Calculated properties

Calculations on [Au(C6H4N3)(H2O)] in aqueous solution (linear, singlet, ligand bound by 1 ring N; ligand, in any protonation state: benzotriazole) with B3LYP-D4/C-PCM with no outer waters yield an Au–N(ring) bond length of 1.996 angstrom and an Au–OH₂ distance of 2.094 angstrom. Calculations on Au(C3H4N2)(H2O)⁺ (aq) (linear, singlet, ligand bound by 1 ring N, protonated at ring N; ligand, in any protonation state: pyrazole) with B3LYP-D4/C-PCM with no outer waters yield an Au–N(ring) bond length of 2.007 angstrom and an Au–OH₂ distance of 2.082 angstrom.